Calculated properties

Q: What does optB88-vdW give for Hf2Zn3Si (space group Fmmm)?
A: The mean density of states in a window of roughly ±0.4 eV centred on E_F is 0.328 states/eV per atom.

Q: What does r2SCAN+SOC give for cubic double perovskite Sr2CrNbO6 (opposite spins on successive (001) layers)?
A: The magnetization M is 0.00 Bohr magnetons per atom.

Task: estimate the r2SCAN meta-GGA result for tetragonal LiBSe2 (space group I-42d) (-1.5% strain along [001], no Poisson relaxation).
Answer: photon energy at which the absorption coefficient reaches 10 μm⁻¹ 4.205 eV, reflectance at 589 nm 19.94 %, refractive index n (λ = 589 nm) 2.614, optical extinction coefficient at a wavelength of 589 nm 0.000, refractive index n (λ = 193 nm) 2.702 and optical extinction coefficient at a wavelength of 193 nm 2.424

Q: What does r2SCAN+rVV10 give for monoclinic Ru3Pt2Ni (space group C2/m)?
A: The mean density of states in a window of roughly ±0.2 eV centred on E_F is 1.169 states/eV per atom.

Q: What does DFT (PBEsol) give for tetragonal Sc6CuAuAl4 (space group I4/mmm)?
A: The elastic stiffness coefficient c33 is 103.3 GPa, the elastic stiffness coefficient c44 is 74.67 GPa, the Hill-averaged Poisson ratio is 0.298, the isotropic aggregate V_P is 5.496 km s⁻¹, the v_t (polycrystal) is 2.950 km s⁻¹ and the θ_D from elastic constants is 370.7 K.

Task: estimate the r2SCAN+rVV10 result for In2B2P3As (space group P3m1).
Answer: volume 17.9 Å³ per atom

Task: estimate the PET-OMat-S (machine-learned potential) result for V5CuCo4 (space group P4/mmm) (remark: without LO-TO splitting).
Answer: top zone-centre optical mode 286 cm-1

Task: estimate the HSE06 hybrid DFT result for orthorhombic Ta6CrMo5 (space group Immm).
Answer: volume 16.2 Å³ per atom

Task: estimate the r2SCAN meta-GGA result for cubic Ni2CuSn (space group Fm-3m) (under biaxial strain of -1% in the (111) plane).
Answer: mean density of states in a window of roughly ±0.2 eV centred on E_F 0.510 states/eV per atom, mean magnitude of the group velocity on the Fermi surface 6.539 10⁵ m/s, strain-induced change in total energy 2.646 meV/atom and average in-plane stress (σ_xx + σ_yy)/2 (tensile > 0) -3.354 GPa

Q: What does DFT-LDA give for trigonal Ca2PdAu3In2 (space group P3m1) (pressurized to 4 GPa)?
A: The calculated E_gap is 0.00 eV.

Q: What does TM give for monoclinic Mg2Ni2Si3 (space group C2/m) (under uniaxial strain of -1% in the [100] direction)?
A: The calculated E_gap is 0.00 eV.

Task: estimate the GFN1-xTB (tight binding) result for monoclinic BeSe2 (space group C2/m) (pressurized to 2 GPa) (remark: doubtful).
Answer: relative enthalpy ΔH vs. the Pnnm polymorph 8.810 meV/atom